Computed values

GFN1-xTB (tight binding) predicts that NbSSe (No. 187) (P6̄m2 site ordering, fraction of unlike pairs = 35%) has a density of states within about 0.4 eV of the Fermi level of 1.032 states/eV per atom and an energy relative to the P3m1 order of -2.040 meV/atom.
LDA gives Pb₂Si₆C₇Ge (No. 156) (-3.6% (0001) biaxial strain) a computed band gap of 0.00 eV.